corundum (alumina), (N_O + Mg_Al) complex, charge 0, spin 1, about C1 symmetry, nucleus: O with 3 Al at 1.83 to 1.94 Å and 1 Mg at 2.07 Å, 2.7 Å from the atom with the most spin
functional: PBEsol on HSE06 geometries
isotropic ¹⁷O hyperfine coupling a: -4.19 MHz
axial ¹⁷O hyperfine coupling b (A∥ = a + 2b): -6.00 MHz
net spin on the atom (in its Voronoi cell): 0.070 electrons

monoclinic zirconia, (Y_Zr + Nb_Zr) complex, charge -1, spin 1/2, about C1 symmetry, nucleus: O with 1 Zr at 2.01 Å, 1 Nb at 2.03 Å and 1 Y at 2.29 Å, 2.03 Å from the atom with the most spin
functional: DD-PBE0 on HSE06 geometries
isotropic ¹⁷O hyperfine coupling a: 3.58 MHz
axial ¹⁷O hyperfine coupling b (A∥ = a + 2b): -4.05 MHz
quadrupole coupling eQVzz/h of ¹⁷O: -1.76 MHz
net spin on the atom (in its Voronoi cell): 0.036 electrons

m-hafnium oxide, (Si_Hf + Si_Hf) complex, charge +1, spin 1/2, about C1 symmetry, nucleus: O with 1 Si at 1.75 Å and 2 Hf at 2.27 to 2.59 Å, with the most spin
functional: DD-PBE0 on HSE06 geometries
isotropic ¹⁷O hyperfine coupling a: -55.1 MHz
axial ¹⁷O hyperfine coupling b (A∥ = a + 2b): -83.0 MHz
quadrupole coupling eQVzz/h of ¹⁷O: 7.86 MHz
net spin on the atom (in its Voronoi cell): 0.509 electrons

A-type lanthanum oxide, (Oᵢ + Hf_La) complex, charge +2, spin 1/2, about C1 symmetry, nucleus: O with 1 O at 2.43 Å and 5 La at 2.65 to 2.77 Å, with the most spin
functional: DFT-HSE06
isotropic ¹⁷O hyperfine coupling a: -59.6 MHz
axial ¹⁷O hyperfine coupling b (A∥ = a + 2b): -107 MHz
quadrupole coupling eQVzz/h of ¹⁷O: -12.4 MHz
field-gradient asymmetry η: 0.04
net spin on the atom (in its Voronoi cell): 0.720 electrons
net s spin on the atom (in its PAW sphere): 0.013 electrons

beta-Ga2O3 (space group C2/m), In on Ga's site next to a vacancy of O, charge +1, spin 1/2, on the Ga site with 4 O at a mean 1.84 Å and the O site with 3 Ga at a mean 1.91 Å, about Cs symmetry, nucleus: O with 4 Ga at 1.92 to 2.08 Å, 3.99 Å from the atom with the most spin
functional: DFT-HSE06
remark: this charge is never the stable one
isotropic ¹⁷O hyperfine coupling a: -21.9 MHz
axial ¹⁷O hyperfine coupling b (A∥ = a + 2b): -3.20 MHz
net spin on the atom (in its Voronoi cell): 0.023 electrons
net s spin on the atom (in its PAW sphere): 0.003 electrons
net p spin on the atom (in its PAW sphere): 0.014 electrons

alpha-quartz silica, (Cuᵢ + Ge_Si) complex, charge 0, spin 1/2, about C1 symmetry, nucleus: O with 1 Si at 1.60 Å and 1 Ge at 1.81 Å, 3.2 Å from the atom with the most spin
functional: DFT-HSE06
remark: this charge is never the stable one
isotropic ¹⁷O hyperfine coupling a: -76.3 MHz
axial ¹⁷O hyperfine coupling b (A∥ = a + 2b): -20.2 MHz
quadrupole coupling eQVzz/h of ¹⁷O: -4.72 MHz
field-gradient asymmetry η: 0.73
net spin on the atom (in its Voronoi cell): 0.119 electrons
net s spin on the atom (in its PAW sphere): 0.009 electrons

sinoite (disilicon dinitride oxide), (N_O + B_Si) complex, charge -1, spin 1/2, about C1 symmetry, nucleus: O with 2 Si at 1.61 to 1.63 Å, 5.01 Å from the atom with the most spin
functional: DD-PBE0 on HSE06 geometries
isotropic ¹⁷O hyperfine coupling a: -2.74 MHz
axial ¹⁷O hyperfine coupling b (A∥ = a + 2b): -0.37 MHz
quadrupole coupling eQVzz/h of ¹⁷O: -5.39 MHz
net spin on the atom (in its Voronoi cell): 0.002 electrons

tetragonal HfSiO₄ (hafnium silicate) (space group I4₁/amd), (Si_Hf + P_Si) complex, charge 0, spin 1/2, about C1 symmetry, nucleus: O with 2 Si at 1.66 to 1.77 Å and 1 Hf at 2.29 Å, 1.77 Å from the atom with the most spin
functional: r2SCAN on HSE06 geometries
remark: in a test radical the isotropic part was over 25% off the all-electron value
isotropic ¹⁷O hyperfine coupling a: -83.3 MHz
axial ¹⁷O hyperfine coupling b (A∥ = a + 2b): -8.11 MHz

ZrSiO4 (space group I41/amd), Y on Zr's site next to interstitial H, charge -1, spin 1/2, about C1 symmetry, nucleus: O with 1 Si at 1.61 Å and 2 Zr at 2.18 to 2.20 Å, 2.2 Å from the atom with the most spin
functional: r2SCAN on HSE06 geometries
remark: this charge is never the stable one; in a test radical the isotropic part was over 25% off the all-electron value
isotropic ¹⁷O hyperfine coupling a: 1.76 MHz
axial ¹⁷O hyperfine coupling b (A∥ = a + 2b): -1.38 MHz

ordered Hf₀.₅Zr₀.₅O₂ (space group Pc), (W_Hf + La_Zr) complex, polar orthorhombic phase, Hf and Zr in alternate (001) planes, charge -2, spin 3/2, about C1 symmetry, nucleus: O with 1 Hf at 2.05 Å, 1 W at 2.11 Å, 1 Zr at 2.18 Å and 1 La at 2.83 Å, 2.11 Å from the atom with the most spin
functional: r2SCAN on HSE06 geometries
remark: in a test radical the isotropic part was over 25% off the all-electron value
isotropic ¹⁷O hyperfine coupling a: -4.97 MHz
axial ¹⁷O hyperfine coupling b (A∥ = a + 2b): 1.77 MHz

rutile SnO2 (space group P42/mnm), Tc on Sn's site, charge +2, spin 1/2, about D2h symmetry, nucleus: O with 3 Sn at 2.05 to 2.07 Å, 3.62 Å from the atom with the most spin, mean of 4 alike
functional: r2SCAN on HSE06 geometries
remark: in a test radical the isotropic part was over 25% off the all-electron value
isotropic ¹⁷O hyperfine coupling a: -1.13 MHz
axial ¹⁷O hyperfine coupling b (A∥ = a + 2b): -0.42 MHz

rock-salt magnesium oxide, (Ti_Mg + Al_Mg) complex, charge 0, spin 3/2, about C2v symmetry, nucleus: O with 6 Mg at 2.09 to 2.11 Å, 3.63 Å from the atom with the most spin, mean of 4 alike
functional: PBEsol on HSE06 geometries
remark: not a gapped ground state in this method
isotropic ¹⁷O hyperfine coupling a: -7.79 MHz
axial ¹⁷O hyperfine coupling b (A∥ = a + 2b): -0.27 MHz
quadrupole coupling eQVzz/h of ¹⁷O: -0.37 MHz
net spin on the atom (in its Voronoi cell): 0.008 electrons

argutite (germanium dioxide), (Vac_Ge + Si_Ge) complex, charge -2, spin 1, about C1 symmetry, nucleus: O with 1 Si at 1.80 Å and 2 Ge at 1.90 to 1.96 Å, 6.33 Å from the atom with the most spin
functional: DD-PBE0 on HSE06 geometries
isotropic ¹⁷O hyperfine coupling a: -13.8 MHz
axial ¹⁷O hyperfine coupling b (A∥ = a + 2b): -9.97 MHz
quadrupole coupling eQVzz/h of ¹⁷O: 6.09 MHz
net spin on the atom (in its Voronoi cell): 0.109 electrons

cubic Y2O3 (space group Ia-3), vacancy of O next to a vacancy of Y, charge 0, spin 1/2, on the Y site with 6 O at a mean 2.28 Å, about C1 symmetry, nucleus: O with 3 Y at 2.14 to 2.19 Å, 3.27 Å from the atom with the most spin
functional: DD-PBE0 on HSE06 geometries
remark: this charge is never the stable one
isotropic ¹⁷O hyperfine coupling a: -2.61 MHz
axial ¹⁷O hyperfine coupling b (A∥ = a + 2b): -2.90 MHz
quadrupole coupling eQVzz/h of ¹⁷O: -1.40 MHz
net spin on the atom (in its Voronoi cell): 0.016 electrons

wurtzite ZnO (space group P63mc), Li on Zn's site next to Na on Zn's site, charge -1, spin 1/2, about C1 symmetry, nucleus: O with 1 Li at 1.93 Å and 3 Zn at 1.93 to 1.95 Å, 2.92 Å from the atom with the most spin
functional: DD-PBE0 on HSE06 geometries
isotropic ¹⁷O hyperfine coupling a: -9.40 MHz
axial ¹⁷O hyperfine coupling b (A∥ = a + 2b): -9.75 MHz
quadrupole coupling eQVzz/h of ¹⁷O: 2.55 MHz
net spin on the atom (in its Voronoi cell): 0.055 electrons

rutile (titanium dioxide), Ni_Ti defect, charge -2, spin 1, about D2h symmetry, nucleus: O with 2 Ti at 1.87 Å and 1 Ni at 2.04 Å, 2.04 Å from the atom with the most spin, mean of 2 alike
functional: DD-PBE0 on HSE06 geometries
isotropic ¹⁷O hyperfine coupling a: -23.0 MHz
axial ¹⁷O hyperfine coupling b (A∥ = a + 2b): -2.53 MHz
quadrupole coupling eQVzz/h of ¹⁷O: -2.08 MHz
net spin on the atom (in its Voronoi cell): 0.026 electrons